Calculated properties

amorphous SiO2 with 4.1 Si-CH3 per nm², C atom (in a molecule with no bond to the surface; bonded to 3 H and C; one of 4 alike) of intact adsorbed Si(OEt)4, coverage 0.69 per nm² / PBEsol ΔSCF on r2SCAN+rVV10 geometries (remark: not checked against measurements; one small patch, and a learned potential made the glass) / core-level C 1s binding-energy shift (relative to C bonded to 3 H and C in gaseous Si(OEt)4) -1.17 eV
hydroxylated monoclinic HfO₂(1̄11) surface (2.3 terminal OH/nm², 2.3 bridging OH/nm²), C atom (in C2H3O2; bonded to 2 O and C) of reacted acetic acid (split into C2H3O2 (on Hf) and H (on O)), surface concentration Γ = 0.76 nm⁻² / PBEsol ΔSCF on r2SCAN+rVV10 geometries (remark: not checked against measurements; other products may be lower; less sure, as electrons probably drifted into a level that the hole pulls down) / C 1s binding energy minus that of C bonded to 2 O and C in gaseous AcOH -1.40 eV
amorphous Al2O3 with 7.2 OH per nm², C atom (bonded to 3 H and Si; one of 3 alike) of intact adsorbed SiMe3(NMe2), coverage 0.90 per nm² / PBEsol ΔSCF on r2SCAN+rVV10 geometries (remark: not checked against measurements; one small patch, and a learned potential made the glass; the surface is metastable, as it has a lower form) / C 1s BE shift referenced to C attached to 3 H and one Si in TMSDMA vapor -0.07 eV